crystal & space group & system & method & result \\
\hline
SiSe2 & I-4 & - & DFT (r2SCAN) & bulk modulus 6 GPa \\
RuLiP & P4/nmm, tetragonal & - & r2SCAN with the coupling to phonons & Sommerfeld coefficient γ in r2SCAN 2.55 mJ/(mol K²) \\
(110)-oriented AuTlGeTe$_3$ surface & I422, tetragonal & - & DFT (r2SCAN) & surface energy 0.15 J/m² \\
Rb2PtAs2 & Cmcm & - & r2SCAN+rVV10 & density 5.72 g/cm³; energy above competing phases -10 meV/atom; cohesive energy 3.37 eV/atom \\
ZrMgNa$_2$S$_4$ & P2/m, monoclinic & gap: G0W0 & the Bethe-Salpeter equation (on r2SCAN's bands, from G0W0's gap) & calculated photon energy of the first bright exciton (counted from G0W0's gap) 2.24 eV \\
BeMg$_4$Se$_5$ & I$\bar{4}$, tetragonal & - & r2SCAN+rVV10 & magnetic moment 0.00 μB per atom \\
PtTe3 & Ia-3d & - & r2SCAN+rVV10 & ratio of the second-greatest to the greatest of the three principal plasma energies 1; share of sunlight that a flat surface absorbs 24 %; transmittance of daylight through a film 10 nm thick 17 %; plasmonic quality −ε1/ε2 at 532 nm 0.87; reflectance at 532 nm 73 %; contrast of the reflectance between polarisations at 532 nm 0 points \\
InAlP2 & I-42d & temperature: 300, bands: hse06, carriers: electrons, doping: 19 & strained cells' levels (r2SCAN, without spin-orbit coupling) & electrons' deformation potential 2.3 eV \\
AlNi$_3$LiO$_8$ & R$\bar{3}$m, rhombohedral & - & r2SCAN+U & formation energy -1.44 eV per atom \\
HgCuTeI & Pmma, orthorhombic & - & HSE06+D3 & volume 29.9 Å³ per atom \\
MgTeO4 & Cmmm & - & hybrid DFT (HSE06) & calculated least direct gap 2.94 eV; calculated band gap with spin-orbit coupling 2.95 eV; density 5.37 g/cm³; energy above competing phases 20 meV/atom \\
CaBe2Ge2 & P4/nmm & - & DFT (r2SCAN) & magnetic moment 0.00 μB per atom \\